DFT results

formula & system & theory & remark & wall line energy γ$_{DW}$ (negative values indicate a preference for stripes) [meV/Å] & peak polar displacement between the walls normalised to that of the uniformly polarised layer \\
\hline
an uncharged 180° domain wall in an SnS-type monolayer of SnGeSe2 (Ge and Se above, Sn and Se below) & started on a row with a lower metal, two walls per 6 cells & DFT (LDA) & not checked against measurements; the wall may be at a saddle, and functionals differ widely & 25.78 & 0.90 \\